DFT results

compound & symmetry & functional & shear modulus [GPa] & Young's modulus [GPa] \\
\hline
triclinic Sm2MnRhO6 & P-1, No. 2 & r2SCAN & 66 & 179 \\
tetragonal NaPt3Be2 & P4/mmm, No. 123 & r2SCAN & 59 & 156 \\
SrCeO3 & Pnma & r2SCAN+rVV10 & 55 & 144 \\
trigonal Cu7Te4 & P-3m1, No. 164 & r2SCAN+rVV10 & 27 & 71 \\
monoclinic Ge2MoO5 & P2_1/c, No. 14 & r2SCAN & 8 & 20 \\
orthorhombic LaYPd4 & Cmcm, No. 63 & r2SCAN & 37 & 99 \\
WTeSe & C2/m & r2SCAN+rVV10 & 25 & 63 \\
orthorhombic UAl & Pmma, No. 51 & r2SCAN & 96 & 221 \\